DFT results

r²SCAN predicts that SrRu₂Te₅ (No. 31) has a density ρ of 6.36 g cm⁻³, an E_hull (compound itself excluded from the hull) of 317 meV atom⁻¹, an atomization energy per atom of 3.71 eV per atom and a density of states at the Fermi energy of 0.60 per eV per atom.
r²SCAN predicts that Fe3H (I-4m2) has a net magnetization of 1.94 μB/atom.
r²SCAN predicts that Ge₂N (No. 4) has a density ρ of 4.85 g cm⁻³, an E_hull (compound itself excluded from the hull) of 89 meV atom⁻¹ and an atomization energy per atom of 4.19 eV per atom.
r2SCAN+rVV10 gives VAu₅BeSb₃ (No. 83) a density ρ of 12.58 g cm⁻³, an E_hull (compound itself excluded from the hull) of 92 meV atom⁻¹, an atomization energy per atom of 3.65 eV per atom and a density of states at the Fermi energy of 0.36 per eV per atom.
r²SCAN predicts that MnFe₃PtB₄ (No. 105) has a G of 139 GPa and a Young's modulus of 349 GPa.
r2SCAN+rVV10 gives Cu2SnTaTe5 (P1) a ΔHf of -0.19 eV per atom.
r2SCAN+rVV10 predicts that Nb2SiO7 (C2/c) has a ΔHf of -2.93 eV per atom.
r²SCAN predicts that Ti₄MoNi₃ (No. 25) has a density ρ of 6.73 g cm⁻³, an E_hull (compound itself excluded from the hull) of 173 meV atom⁻¹, an atomization energy per atom of 4.96 eV per atom and a density of states at the Fermi energy of 0.84 per eV per atom.
r²SCAN predicts that FePd₂ (No. 62) has a density ρ of 10.43 g cm⁻³, an E_hull (compound itself excluded from the hull) of -6 meV atom⁻¹, an atomization energy per atom of 4.45 eV per atom and a density of states at the Fermi energy of 0.60 per eV per atom.
r2SCAN+U gives Cs2Ni3F8 (C2/m) (remark: the magnetic order is undecided) a maximum local moment m_max of 1.75 μ_B, a saturation magnetization of 0.10 T and a ferromagnetic stabilization energy relative to the lowest competing magnetic order of 0.0 meV per magnetic atom.
r²SCAN gives ZrTi₂N₄ (No. 12) a net magnetization of 0.00 μB/atom.
r2SCAN+rVV10 predicts that LaTaON2 (Ima2) has a density ρ of 9.18 g cm⁻³ and an atomization energy per atom of 7.32 eV per atom.
r²SCAN gives ZnNbF₆ (No. 14) a ΔHf of -2.99 eV per atom.
r²SCAN gives SiP₂O₇ (No. 15) a calculated VBM–CBM gap of 6.24 eV.
r²SCAN predicts that Mo₃Ag₂Si₅ (No. 66) has a ΔHf of 0.21 eV per atom.
r2SCAN+rVV10 gives MnPt₂AsF₃ (No. 2) a ΔHf of -1.70 eV per atom.
r2SCAN+rVV10 gives FeBSe3 (Pnma) a density ρ of 2.95 g cm⁻³, an E_hull (compound itself excluded from the hull) of 150 meV atom⁻¹ and an atomization energy per atom of 4.02 eV per atom.
DD-RSH-CAM with spin-orbit coupling gives NbPO₅ (No. 84) a calculated DD-RSH-CAM direct–fundamental gap difference Eg,dir − Eg of 0.15 eV.
r²SCAN gives ScRu₂Ge₂ (No. 139) a G of 49 GPa and a Young's modulus of 134 GPa.
r2SCAN+U+rVV10 gives Fe₁₄O₁₉(OH)₄·2H₂O (No. 5) a net magnetization of 0.00 μB/atom.
GGA-PBEsol gives Zr₂Nb₄Mn₁₂Ga₉C₉ (No. 12) a B0 of 183 GPa.
r2SCAN+rVV10 predicts that Ga₂MoSe₆ (No. 14) has a V/N of 25.5 Å3/atom.
r²SCAN gives CaZrSe₃ (No. 148) a ΔHf of -1.81 eV per atom.
r²SCAN predicts that Ag₂CrSi (No. 139) has a maximum local moment m_max of 3.11 μ_B, a saturation magnetization of 0.00 T, an absolute value of the spin polarization at EF of 0.00 % and a ferromagnetic stabilization energy relative to the lowest competing magnetic order of -27 meV per magnetic atom.